First-principles data

Within optB88-vdW//rev-vdW-DF2, the reaction SiCl2N(C(CH3)(NCH3))(CH3)* → Me-amd* + SiCl2* on Si-terminated IrSi(011) (axes b < a < c) (Me-amd: N,N'-dimethylacetamidinate) (remark: not checked against measurements) is found to have an energy of reaction with all species adsorbed separately of -0.16 eV.
surface decomposition of SiH2I* to SiHI* + H* on the Si termination of NbSi2(10-12) was studied in optB88-vdW//rev-vdW-DF2 (remark: not checked against measurements; a bond is so stretched that an adsorbate may be little more than its pieces), where its energy of reaction with all species adsorbed separately equals -0.18 eV.
the reaction HCl* → Cl* + H* on Si-terminated TiSi(210) (axes b < c < a) was studied in rev-vdW-DF2 (remark: not checked against measurements), where its energy of reaction with all species adsorbed separately equals -1.24 eV.
Within rev-vdW-DF2, the dissociation of Rh(hfac)(CO)2* into Rh(CO)2* and hfac* on Rh(111) (hfac: hexafluoroacetylacetonate) (remark: this method puts whole depositions too far uphill) is found to have an energy of reaction with all species adsorbed separately of 0.13 eV.
The reaction Hf(MeCp)2Me(OMe) → C14H19HfO* + H* (by C-H scission; Hf(MeCp)2Me(OMe) = methoxo(methyl)bis(methylcyclopentadienyl)hafnium) at a full inhibitor layer of (dimethylamino)trimethylsilane (bound by SiMe3(NMe2) → SiC5H14N* + ½ H2; 1.9 per nm²), less one molecule per cell, on Ru (0001), bare (1.57 nm² of surface per supercell) was studied in rev-vdW-DF2//r²SCAN+rVV10 (remark: not checked against measurements; other bonds change too; the inhibitors move aside, over an unknown barrier), where its adsorbed-product state energy with respect to the isolated reactants equals -2.22 eV.
Within optB88-vdW//rev-vdW-DF2, SiF* + * → F* + Si* on Si-terminated tetragonal MoSi2(112), with * a surface site (remark: not checked against measurements; the surface itself rearranges) is found to have an energy of reaction with all species adsorbed separately of -0.64 eV.
The reaction Si-O + HF → Si-F + H-O of one molecule with one Si-O bond in organosilicate glass (SiCOH) with one methyl group to each Si (modelled as Si22C22O33H66) (at one 1.63 Å bond picked as typical, with the attacked Si bonded to 3 O and 1 C, and the leaving O to 2 Si at an angle of 148° to the bond) was studied in PBE0-D3(BJ) on r²SCAN+rVV10 geometries (remark: the same calculation in r2SCAN+rVV10 missed its lab check on reaction energies; the glass is a bond-switching model), where its E(product) − E(empty glass) − E(free molecule) equals -0.21 eV.
Within rev-vdW-DF2, the reaction NiCp2* → Ni(Cp)* + (Cp)* on Ni/Si-terminated NiSi(111) (remark: this method puts whole depositions too far uphill) is found to have an energy of reaction with all species adsorbed separately of -2.66 eV.
Within optB88-vdW//rev-vdW-DF2, the ligand-elimination step Mo(CH2CHCH2)* + O* → Mo* + CH2CH(CH2)O* on Mo(110) (remark: this method puts whole depositions too far uphill) is found to have an energy of reaction with all species adsorbed separately of 1.75 eV.
Within rev-vdW-DF2//r²SCAN+rVV10, the etch step HBr(g) → Br (on 1 Ru) + H (on 1 O) (HBr splitting its H-Br bond, starting over Ru and O) on clean RuO2(110) slab (periodic surface cell, 1.18 nm² in area) (remark: not checked against measurements; its electronic state is in doubt; r2SCAN+rVV10's magnetism here may be an artefact) is found to have an energy of the product relative to the separated reactants of -2.17 eV.
The reaction C4H12NOSi* + H2 → C4H13NOSi + H* at a full inhibitor layer of bis(dimethylamino)dimethylsilane (bound by SiMe2(NMe2)2 + H* → SiC4H12N* + C2H7N; 3.1 per nm²) on amorphous Ta2O5 with 4.7 OH per nm² (1.27 nm² cell) was studied in optB88-vdW//r²SCAN+rVV10 (remark: r2SCAN+rVV10 missed its lab check on layers' densities and losses; one patch of a glass that a learned potential made; the slab has a lower form), where its adsorbed-product state energy with respect to the isolated reactants equals 1.32 eV, its reaction energy from the separated reactants to the separated products equals 2.48 eV and its by-product desorption energy equals 1.16 eV.
Within rev-vdW-DF2//r²SCAN+rVV10, the reaction [C2H3O2]* + Mo(PhEt)2 → [C2H3O2]Mo(PhEt)* + PhEt (Mo(PhEt)2 = bis(ethylbenzene)molybdenum) at a full inhibitor layer of acetic acid (bound by AcOH + OH* → C2H3O2* + H2O; 5.4 per nm²) on a-Al2O3 with an OH site density of 7.2 sites/nm² (1.11 nm² of surface per supercell) (remark: not checked against measurements; one patch of a glass that a learned potential made; the reference layer relaxed to a lower form; the slab has a lower form) is found to have a reaction energy from the separated reactants to the separated products of 1.11 eV.
the surface dissociation step RhF3* + * → RhF2* + F* on Al/Rh-terminated RhAl(110) was studied in RPBE//rev-vdW-DF2 (remark: this method puts whole depositions too far uphill), where its energy of reaction with all species adsorbed separately equals -0.88 eV.
Within optB88-vdW//r²SCAN+rVV10, the reaction O-H* + MoO2Cl2 → O-MoOCl2(OH)* on TiN(111), with a full layer of O in the places of the next N, and H on one O in three (0.93 nm² cell) (remark: not checked against measurements) is found to have an adsorbed-product state energy with respect to the isolated reactants of -1.22 eV.
Within optB88-vdW//rev-vdW-DF2, the reaction Sc(acac)2* → Sc(acac)* + acac* on Al/Sc-terminated Al3Sc(111) (acac: acetylacetonate) (remark: this method puts whole depositions too far uphill) is found to have an energy of reaction with all species adsorbed separately of 0.67 eV.
Within r²SCAN+rVV10//rev-vdW-DF2, the reaction Mo((CH3)3CN)(NH)* → Mo((CH3)3CN)* + NH* on Mo/N-terminated β-Mo2N(001) (remark: this method puts whole depositions too far uphill; the program warned about an electronic state) is found to have an energy of reaction with all species adsorbed separately of 1.09 eV.